{"formula": "C3H20Cl2N2O5Pt", "sg": "P-1, No. 2", "case": "under 1.5 GPa", "xc": "r2SCAN+D3(BJ)", "longest distance from Pt to its first shell of neighbours [Å]": 2.583}
{"formula": "alpha-Pt3Nb", "xc": "r²SCAN", "longest distance from Pt to its first shell of neighbours [Å]": 2.846}
{"formula": "Pt4RhV3", "sg": "Amm2, No. 38", "case": "under 12 GPa", "xc": "r²SCAN", "longest distance from Pt to its first shell of neighbours [Å]": 2.763, "change in volume [%]": -4.003}
{"formula": "SnPt2GeSe2", "sg": "P2_1, No. 4", "case": "biaxially strained by -3% in the (001) plane", "xc": "HSE", "longest distance from Pt to its first shell of neighbours [Å]": 2.652, "strain normal to the (001) plane [%]": 1.891}